DFT results

According to r²SCAN ΔSCF on r²SCAN+rVV10 geometries, a C atom (in C3H6O2; bonded to 3 H and C) of reacted EtCOOH (turned into C4H9O2 (with CH3 from the slab, on Si)) on α-cristobalite SiO2(101) surface with 2.4 OSi(CH3)3 and 2.4 OH groups per nm² (0.61 nm⁻² coverage) (remark: its lab check passed, but had no case like this; one of several forms of this termination; other products may be lower) has a BE(C 1s) relative to E_vac of the surface prior to adsorption (single-line experimental calibration) of 289.16 eV. According to RPBE ΔSCF on r²SCAN+rVV10 geometries, a C atom (bonded to N and 3 C) of intact adsorbed tBuNH2 on bare Ru(0001) surface (0.99 nm⁻² coverage) (remark: its lab check passed, but had no case like this) has a C 1s core-level binding energy (CLBE, Fermi-level reference, aligned to one measured peak) of 286.38 eV. At the PBEsol ΔSCF on r²SCAN+rVV10 geometries level, a C atom (in C2H3O; bonded to O and C, and to O of the surface) of reacted acetic acid (split into C2H3O (on Hf and O) and OH (on Hf)) on bare (001) surface of monoclinic HfO2 (0.95 nm⁻² coverage) (remark: its lab check passed, but had no case like this; the surface is metastable, as it has a lower form; other products may be lower; less sure, as electrons probably drifted into a level that the hole pulls down) shows a BE(C 1s) relative to E_vac of the surface prior to adsorption (single-line experimental calibration) of 294.74 eV.